{"formula": "Ca₂FeN₂", "sg": "#12", "xc": "vdW-DF", "remark": "not the ground state", "near-Fermi-level density of states (DOS, window half-width ≈ 0.4 eV) [states/eV per atom]": 0.337, "spin polarisation of the electronic states near the Fermi level [%]": 0.12, "largest on-site spin moment [μB]": 1.611}
{"formula": "NbAgAu₃", "sg": "#8", "xc": "DFT-PBEsol", "near-Fermi-level density of states (DOS, window half-width ≈ 0.4 eV) [states/eV per atom]": 0.762, "G_VRH [GPa]": 36.64, "polycrystalline Young's modulus (Hill) [GPa]": 102.8, "highest zone-center phonon frequency of the computed cell [cm⁻¹]": 178.9, "ΔH_mix relative to NbAu₄ (I4/m) and NbAg₄ (I4/m) [meV/atom]": -33.88, "Poisson's ratio νH in the Hill approximation": 0.403}
{"formula": "W2Nb2Si7Ge", "sg": "I4mm", "xc": "DFT-PBEsol", "near-Fermi-level density of states (DOS, window half-width ≈ 0.4 eV) [states/eV per atom]": 0.248, "G_VRH [GPa]": 169.4, "polycrystalline Young's modulus (Hill) [GPa]": 397.5, "elastic constant C11 [GPa]": 442.2, "elastic constant C12 [GPa]": 38.81, "elastic constant C13 [GPa]": 101.4}
{"formula": "AlIn₂P₃", "sg": "#182", "xc": "WC", "near-Fermi-level density of states (DOS, window half-width ≈ 0.4 eV) [states/eV per atom]": 0.351}
{"formula": "HgTe", "sg": "C222", "xc": "DFT (r2SCAN)", "near-Fermi-level density of states (DOS, window half-width ≈ 0.4 eV) [states/eV per atom]": 0.058}
{"formula": "ordered PbGe₀.₅Si₀.₅Se₄", "sg": "#12", "xc": "DFT-PBEsol", "near-Fermi-level density of states (DOS, window half-width ≈ 0.4 eV) [states/eV per atom]": 0.305}
{"formula": "Sc₂HfInC", "sg": "#123", "xc": "DFT-PBEsol", "near-Fermi-level density of states (DOS, window half-width ≈ 0.4 eV) [states/eV per atom]": 0.405}
{"formula": "Pt₂PdAl", "sg": "#127", "xc": "optB88-vdW", "near-Fermi-level density of states (DOS, window half-width ≈ 0.4 eV) [states/eV per atom]": 0.603}
{"formula": "GdIr₂Si₂", "sg": "#139", "case": "-2% isotropic strain within the (001) plane", "xc": "LDA+U", "near-Fermi-level density of states (DOS, window half-width ≈ 0.4 eV) [states/eV per atom]": 0.351, "largest on-site spin moment [μB]": 6.939}
{"formula": "ordered ScZn₀.₂₅Cd₀.₇₅Sn", "sg": "#44", "xc": "DFT-PBEsol", "near-Fermi-level density of states (DOS, window half-width ≈ 0.4 eV) [states/eV per atom]": 0.468, "highest zone-center phonon frequency of the computed cell [cm⁻¹]": 213.8}
{"formula": "Re₃S₃Se₂Te", "sg": "#8", "xc": "optB88-vdW", "near-Fermi-level density of states (DOS, window half-width ≈ 0.4 eV) [states/eV per atom]": 0.411}
{"formula": "Sc₈Si₅C", "sg": "#82", "xc": "DFT-PBEsol", "near-Fermi-level density of states (DOS, window half-width ≈ 0.4 eV) [states/eV per atom]": 0.503, "G_VRH [GPa]": 47.86, "polycrystalline Young's modulus (Hill) [GPa]": 122.0, "highest zone-center phonon frequency of the computed cell [cm⁻¹]": 412.9, "Poisson's ratio νH in the Hill approximation": 0.274, "longitudinal sound velocity vl (polycrystalline) [km s⁻¹]": 6.753}